Computed values

ATS-type GeO2 at 300 K and 6 bar by PBE-D3(BJ) -> framework energy relative to the quartz phase 13.8 kJ/mol per T
SiO2 (zeolite framework type AFI, T = 270 K, P = 2 bar) by PBE-D3(BJ) -> framework energy relative to the quartz phase 9.4 kJ/mol per T
AlPO4 with the CAN topology at 305 K and 1 bar by PBE-D3(BJ) -> framework energy relative to the quartz phase 10.4 kJ/mol per T